Calculated properties

gaseous CF2ClCF2Cl⁺, doublet, much stretched, cation of: 1,2-dichlorotetrafluoroethane / ωB97X-D3(BJ) (remark: DFT may falsely share the charge between the ion's pieces) / distance between the closest pair of carbon and chlorine atoms: 1.668 Å / distance between the closest pair of carbon and fluorine atoms: 1.288 Å / distance between the C atoms: 2.167 Å
otherwise clean (110)-oriented GaAs surface, reaction C2H5* → H* + C2H4(g) (β-hydride elimination; the group's β H atom goes to a surface As atom that is bonded to its site) at two bonded surface atoms (Ga-C2H5 and bare As), lateral cell area of 1.35 nm² / RPBE//r2SCAN+rVV10 (remark: not checked against measurements) / ΔE_rxn (separated products): 0.99 eV / reaction energy with products still adsorbed: 1.11 eV / product desorption energy: -0.12 eV
CH2CNH adsorbed on Al-terminated RuAl(100) / detailed balance with unit sticking on optB88-vdW//rev-vdW-DF2 (remark: the same calculation in rev-vdW-DF2 missed its lab check on binding energies) / log10(k_des/s⁻¹) at 200 °C: -7.7 / log10(k_des/s⁻¹) at 300 °C: -3.2 / log10(k_des/s⁻¹) at 400 °C: 0.0
OH⁻-induced splitting of B(OH)2-OB(OH)2 (B2O3 model cluster) at its B–O bond under aqueous conditions, associative pathway, 3 additional explicit waters, etchant concentration 1 mol/L / LC-ωPBE-D3(BJ)/SMD//B3LYP-D4 (remark: this method missed its lab check) / ΔGRC relative to isolated reactants (T = 25 °C): -8.7 kJ/mol / Gibbs free energy of the first transition state (B-O bond formation and H transfer) relative to the separated reactants at 25 °C: 28.3 kJ/mol / G(adduct intermediate) − G(separated reactants) at 25 °C: -22.2 kJ/mol / ΔG‡(TS2) with respect to the separated reactants for B–O bond scission at 25 °C: 25.6 kJ/mol / ΔGPC relative to isolated reactants (T = 25 °C): -19.1 kJ/mol
elementary step CH3CH(CH3)NC(CH3)NC(CH3)CH3* → CH3CH(CH3)NC(CH3)NC(CH2)CH3* + H* at the Al/Ni-terminated (110) surface of NiAl / rev-vdW-DF2 (remark: not checked against measurements) / ΔE_rxn (species adsorbed separately): -0.15 eV
ZrCl3 + CH3Cl abstraction channel of the gas-phase ZrCl4 + CH3 reaction / transition-state theory with Eckart tunneling on PW6B95-D3(BJ)//ωB97X-D3(BJ) (remark: not checked against measurements) / decadic logarithm of the reaction rate constant in cm³ per molecule per second at 100 °C in the high-pressure limit: -25.5 / decadic logarithm of the reaction rate constant in cm³ per molecule per second at 200 °C in the high-pressure limit: -22.0 / decadic logarithm of the reaction rate constant in cm³ per molecule per second at 300 °C in the high-pressure limit: -20.0 / decadic logarithm of the reaction rate constant in cm³ per molecule per second at 400 °C in the high-pressure limit: -18.7
gaseous W(O)H, name: hydridooxotungsten / B2GP-PLYP-D3(BJ)//ωB97X-D3(BJ) (remark: the doublet is spin-contaminated, so the true gap may differ much) / electronic energy difference E(doublet) − E(quartet): 0.28 eV
ScRe2O6 (P21/c), r2SCAN structure, axes b < c < a / r2SCAN + Boltzmann transport with a constant mean free path (remark: not checked against measurements) / three-axis-averaged transverse orbital Δρ/ρ(0) at Bℓ = 100 T nm (ℓ the mean free path): 1.4 % / three-axis-averaged transverse orbital Δρ/ρ(0) at Bℓ = 1000 T nm (ℓ the mean free path): 51 % / longitudinal orbital MR ratio [ρ(B) − ρ(0)]/ρ(0) at Bℓ = 100 T nm, three-axis mean: 0.81 % / longitudinal orbital MR ratio [ρ(B) − ρ(0)]/ρ(0) at Bℓ = 1000 T nm, three-axis mean: 21 %
Hf2Si (I4/mcm) / RPBE + Boltzmann transport (remark: the same calculation in r2SCAN missed its lab check) / electrical resistivity due to phonon scattering at 673 K, current along a: 85.0 micro-ohm cm / c-axis phonon-limited resistivity at 673 K: 31.1 micro-ohm cm / orientationally averaged phonon-limited resistivity at 673 K: 53.9 micro-ohm cm
OH-terminated amorphous Al2O3 (7.2 OH nm⁻²), reaction Mo(CO)6 → Mo(CO)5* + CO at a full inhibitor layer of butylamine (bound by BuNH2 + OH* → C4H10N* + H2O; 3.6 per nm²), slab cell with a surface area of 1.11 nm² / optB88-vdW//r2SCAN+rVV10 (remark: not checked against measurements; one patch of a glass that a learned potential made; the separated products may be too high; the slab has a lower form) / energy of the separated products relative to the separated reactants: 0.61 eV
OH-terminated amorphous SiO2 (4.1 OH nm⁻²), methoxo(methyl)bis(methylcyclopentadienyl)hafnium adsorbed on a full inhibitor layer of acetic acid (bound by AcOH + OH* → C2H3O2* + H2O; 3.4 per nm²), 1.45 nm² periodic slab, gas held at 10 Pa / transition-state theory on optB88-vdW//r2SCAN+rVV10 (remark: not checked against measurements; one patch of a glass that a learned potential made; the slab has a lower form; with estimated vibrations) / log10(equilibrium coverage) of the molecularly adsorbed species at 250 °C, as a fraction of sites and with reactions neglected: -4.9
the gas-phase dissociative ionization e⁻ + InMeI → InMe + I⁺ + 2 e⁻ / B2GP-PLYP-D3(BJ)//ωB97X-D3(BJ) (remark: not checked against measurements) / thermochemical threshold Eth(0 K): 11.96 eV
clean ruthenium (0001) surface, reaction CH3O3S* → CH3* + O3S* at a full inhibitor layer of methanesulfonic acid (bound by MeSO3H → CH3SO3* + ½ H2; 5.7 per nm²), slab cell with a surface area of 1.57 nm² / transition-state theory on r2SCAN+rVV10 (remark: this method missed its lab check on layers' densities and losses; a product that is written as adsorbed lies loose; faster ways of decomposing weren't searched; the product can fall back, so it assumes a further step that takes 1 s; the products may lie far above their lowest places) / log10 of net reaction events per site per second at 150 °C, disregarding competing reactions: -14.0 / log10 of net reaction events per site per second at 250 °C, disregarding competing reactions: -11.3 / log10 of net reaction events per site per second at 350 °C, disregarding competing reactions: -9.5 / log10 of net reaction events per site per second at 450 °C, disregarding competing reactions: -8.2
Co segregated to the Σ11 (113)[1-10] symmetric tilt GB in face-centred cubic Cu, sitting substitutionally on Cu positions, solute excess counted as 4.72 solute atoms per nm² / PBEsol + Landauer transport (remark: the same calculation in r2SCAN missed its lab check on pure metals' clean boundaries; the solute hardly binds there; the solute's site lies off the boundary plane; the functionals differ widely on the added resistance; what a magnetic solute adds depends strongly on the functional; may not be converged) / spin-up specific resistance: 0.212 fΩ m² / RA_↓: 1.51 fΩ m²
C54-TiSi2, nearest-neighbor Mn_Ti–V_Ti pair, lowest-energy state along the hop path / r2SCAN (remark: a rival form or path lies close; not checked against measurements) / relaxation volume: -10.3 Å³
amorphous In-Ga-Zn oxide (In:Ga:Zn = 4:1:1), H atom (neighbours In at 2.20 Å (which has 6 O); nearest O at 2.30 and 2.39 Å) with the most spin in its sphere at interstitial H (charge 0; as H on metal; nearest metals In at 2.2 Å, In at 2.6 Å, Ga at 2.6 Å, In at 2.7 Å and In at 3.0 Å) / HSE06 on r2SCAN geometries (remark: a learned potential made the glass; the structure isn't a minimum in HSE06; this form is never the stable one in HSE06) / ¹H isotropic hyperfine coupling constant: 1143 MHz / weakest principal hyperfine coupling to the hydrogen-1 nucleus: 1142 MHz / intermediate-magnitude principal value of the ¹H hyperfine tensor: 1143 MHz / largest-magnitude principal value of the ¹H hyperfine tensor: 1145 MHz